Computed values

- Hf4GeC2 in Cmcm: r2SCAN average Bader charge of Hf 1.58 e, average Bader charge of Ge -1.81 e, average Bader charge of C -2.24 e
- RbLiBeH$_{4}$ in P2$_{1}$/m: r2SCAN average Bader charge of Rb 0.81 e, average Bader charge of Li 0.89 e, average Bader charge of Be 1.61 e, average Bader charge of H -0.83 e
- La$_{4}$NiRu$_{2}$ in Fdd2: r2SCAN average Bader charge of La 1.10 e, average Bader charge of Ni -1.22 e, average Bader charge of Ru -1.59 e
- MgZr$_{2}$Zn in P4mm: r2SCAN average Bader charge of Mg 1.19 e, average Bader charge of Zr 0.12 e, average Bader charge of Zn -1.44 e